r²SCAN+rVV10//rev-vdW-DF2 run on the reaction HCOOH* → HCO* + OH* on Mo(321) precovered with 3.6 N(CH3)2 per nm², 1.11 nm² cell (remark: the same calculation in rev-vdW-DF2 missed its lab check on clean surfaces' barriers; only an estimate, as no saddle converged) finished: activation energy from the adsorbed reactant = 0.15 eV, transition-state energy relative to the separately adsorbed products = 2.02 eV, transition-state energy relative to that on the clean surface, both referenced to the gas phase = 0.17 eV
rev-vdW-DF2 run on the reaction CH3C(O)CHC(CH2)O* → CH3CCHC(CH2)O* + O* on Al/Cu-terminated θ-CuAl2(101) (remark: this method missed its lab check) finished: activation energy from the adsorbed reactant = 0.59 eV
RPBE//rev-vdW-DF2 run on reaction Ir(acac)3* → Ir(CH3C(O)CC(CH3)O)(acac)2* + H* on Ir(111) predosed with 15.5 Zn per nm², 1.61 nm² cell, acac: acetylacetonate (remark: the barrier may be too high, as the path starts above the reactants' lowest state; the reactant is unbound in this method, so this means little) finished: activation energy from the adsorbed reactant = 4.63 eV
optB88-vdW//rev-vdW-DF2 run on CH3I* → CH3* + I* step on Al-terminated D0₂₃-ZrAl3(110) (remark: the same calculation in rev-vdW-DF2 missed its lab check) finished: activation energy from the adsorbed reactant = 0.45 eV, saddle-point energy with respect to the gaseous reactant = -0.09 eV
optB88-vdW//rev-vdW-DF2 run on CH3CH2OH* → CH2CH2OH* + H* on Ru(0001) precovered with 11.8 F/nm², slab cell with a surface area of 1.02 nm² (remark: the same calculation in rev-vdW-DF2 missed its lab check on clean surfaces' barriers; the barrier may be too high, as the path starts above the reactants' lowest state) finished: activation energy from the adsorbed reactant = 1.82 eV, transition-state energy relative to the separately adsorbed products = 0.22 eV, transition-state energy relative to that on the clean surface, both referenced to the gas phase = 0.35 eV
r²SCAN+rVV10//rev-vdW-DF2 run on reaction Rh(C2H4)2(Cp)* → Rh(C2H4)(Cp)* + C2H4* on Rh(211) precovered with 11.2 H per nm², slab cell with a surface area of 1.78 nm² (remark: the same calculation in rev-vdW-DF2 missed its lab check on clean surfaces' barriers; an adsorbate's ring lies on the surface, and has nearly left its metal; an adsorbed state may be short-lived; the slab's lower magnetic state isn't used; further bonds break past the saddle) finished: activation energy from the adsorbed reactant = 0.01 eV
RPBE//rev-vdW-DF2 run on cyclo[C(CH2CH3)CH2CH2CH2CH2]* → cyclo[C(CH2CH3)CH2CH2CH2CH]* + H* on Co/Si-terminated CoSi2(110) finished: activation energy from the adsorbed reactant = 0.52 eV
rev-vdW-DF2 run on Ni(CH2CHCH)(ads) → Ni(ads) + CH2CHCH(ads) on NiAl(110), mixed Al/Ni termination, Al(CH3) precoverage 6.4 nm⁻², slab cell with a surface area of 0.94 nm² (remark: this method missed its lab check on clean surfaces' barriers; the layer rearranges into a higher form than its reference, and a lower one may exist; an adsorbed state may be short-lived) finished: activation energy from the adsorbed reactant = 0.53 eV, transition-state energy relative to the separately adsorbed products = 0.61 eV
r²SCAN+rVV10//rev-vdW-DF2 run on reaction Al(CH3)3* → Al(CH3)2* + CH3* on Al-terminated RuAl(100) precovered with 1.9 dmbd per nm², 1.61 nm² cell, dmbd: 2,3-dimethylbutadiene (remark: the same calculation in rev-vdW-DF2 missed its lab check on clean surfaces' barriers) finished: activation energy from the adsorbed reactant = 1.30 eV, saddle-point energy with respect to the gaseous reactant = -0.01 eV
RPBE//rev-vdW-DF2 run on reaction Rh(CH2CHCH2)(CO)2* → Rh(CH2CHCH)(CO)2* + H* on Si-terminated MnP-type RhSi(011) (axes b < a < c) precovered with 12.6 H per nm², slab cell with a surface area of 1.58 nm² (remark: the layer rearranges into a higher form than its reference, and a lower one may exist; the reactant is unbound in this method, so this means little) finished: activation energy from the adsorbed reactant = 2.01 eV
RPBE//rev-vdW-DF2 run on Al–(Me-amd) bond cleavage in Al(Me-amd)(C2H5)2* on Al-terminated Ni2Al3(10-11), giving Al(C2H5)2* + Me-amd*, Me-amd: N,N'-dimethylacetamidinate finished: activation energy from the adsorbed reactant = 0.83 eV, saddle-point energy with respect to the gaseous reactant = 0.43 eV
rev-vdW-DF2 run on the reaction SiCH3* → CH3* + Si* on Ni/Si-terminated NiSi(010) (axes b < a < c) (remark: this method missed its lab check) finished: activation energy from the adsorbed reactant = 0.86 eV
r²SCAN+rVV10//rev-vdW-DF2 run on MoF6* dissociation into MoF5* and F* on the Si-terminated (112) surface of tetragonal MoSi2 with 19.4 preadsorbed Mo atoms per nm², slab cell with a surface area of 1.24 nm² (remark: the same calculation in rev-vdW-DF2 missed its lab check on clean surfaces' barriers; an adsorbed state may be short-lived; further bonds break past the saddle) finished: activation energy from the adsorbed reactant = 0.08 eV